First-principles data

compound; symmetry; case; theory; remark; result
intermetallic LaW2Al4; I4/mmm, tetragonal; -; r²SCAN; -; E_f -0.23 eV/atom
Zn4BeS4Te; R3m, rhombohedral; -; r2SCAN+rVV10; -; calculated energy gap 0.82 eV
hafnium zirconium titanium nitride Hf2ZrTi3N6; C2/m, monoclinic; -; r2SCAN+rVV10; -; "density of states within about 0.4 eV of the Fermi energy 0.381 states/eV per atom; energy of mixing ΔE_mix (reference states: HfTiN2 and ZrTiN2, both in space group R-3m) -0.082 meV per atom"
BSiPN4; R3; -; MACE-MPA-0 (machine-learned potential); -; V/N 12.0 A^3/atom
AgIn2AsS2; I-4m2; at 2 GPa; r²SCAN; -; calculated energy gap 0.32 eV
SbP3O4F4; P1; -; rVV10; doubtful; directionally averaged hole effective mass (harmonic mean) 2.662 m_0
Nb3Ta4Mo; P4/mmm; -; PBEsol; -; "density of states within about 0.2 eV of the Fermi energy 1.219 states/eV per atom; Voigt–Reuss–Hill shear modulus 53.53 GPa; VRH Young's modulus 147.8 GPa; elastic stiffness coefficient c11 301.0 GPa; elastic stiffness coefficient c12 157.6 GPa; elastic stiffness coefficient c13 159.8 GPa"
iridium tungsten oxide Ir3WO8; Immm, orthorhombic; -; MACE-MPA-0 (machine-learned potential); -; V/N 11.4 A^3/atom
Mo2SiP; P4mm; -; HSE06; -; calculated energy gap 0.00 eV
lithium aluminum disulfide (LiAlS2); I-42d, tetragonal; -; PET-OMat-S (machine-learned potential); -; bulk modulus K 46 GPa
Sr2BaH3O3Br3; R3, rhombohedral; -; TASK; -; directionally averaged hole effective mass (harmonic mean) 1.432 m_0
ordered Sn1.5Si1.5Pb; P3m1, trigonal; -; PET-MAD-S 1.6+D3(BJ) (machine-learned potential); without LO-TO splitting; highest Γ-point phonon frequency 334 cm-1
intermetallic ScHf2Cu3; P4/mmm, tetragonal; -; PBEsol; -; "density of states within about 0.2 eV of the Fermi energy 1.193 states/eV per atom; Voigt–Reuss–Hill shear modulus 33.47 GPa; VRH Young's modulus 91.97 GPa; elastic stiffness coefficient c11 140.4 GPa; elastic stiffness coefficient c12 114.3 GPa; elastic stiffness coefficient c13 106.8 GPa"
barium titanium oxide Ba3Ti2O7; Fmm2, orthorhombic; -; PBEsol; -; low-frequency dielectric constant 57.8
silver lithium lanthanum phosphide AgLi2LaP2; P-3m1, trigonal; uniaxially strained by +3% along [0001], zero transverse strain; PET-MAD-S 1.6 (machine-learned potential); -; "strain energy 5.904 meV per atom; σ_uniaxial (tensile > 0) 3.377 GPa"
Sr6ZrO8; Fm-3m; -; vdW-DF3-opt2; -; minimum optical phonon frequency ω_min at the Γ point (imaginary modes negative) 69.65 cm-1
PbGeAs2; I-42d; on the lattice of CdGeAs2; r²SCAN; -; density of states within about 0.2 eV of the Fermi energy 0.320 states/eV per atom
intermetallic MgTiIrRh; F-43m, cubic; -; SevenNet-l3i5 (machine-learned potential); -; V/N 14.9 A^3/atom
Cd2HgSe3; Cc; -0.75% biaxial strain in the (001) plane; Stillinger-Weber (force field); without LO-TO splitting; highest Γ-point phonon frequency 253 cm-1
ordered Zr0.5Ti0.5ZnSi2; P4mm, tetragonal; -; HSE06; -; V/N 15.0 A^3/atom
calcium lead telluride CaPb2Te3; Immm, orthorhombic; -; LDA; -; directionally averaged hole effective mass (harmonic mean) 0.153 m_0
ZnSr2Te2F2; P-4m2, tetragonal; +3.6% (100) biaxial strain, out-of-plane dimension fixed; PBEsol; -; "strain energy 20.33 meV per atom; mean in-plane normal stress in the tension-positive convention 3.581 GPa"
intermetallic ScZnNiIn; F-43m, cubic; -; BLYP; -; "density of states within about 0.2 eV of the Fermi energy 0.551 states/eV per atom; average electron speed at the Fermi level 4.385 10⁵ m/s"
TiNbSi2; C2/m; -; r²SCAN; -; "length of lattice vector a 5.723 Å; unit cell dimension b 7.536 Å; c-axis lattice parameter 2.893 Å; density 5.388 g/cc; average nearest-neighbor distance 2.595 Å; cell angle beta (conventional cell) 103.3 deg"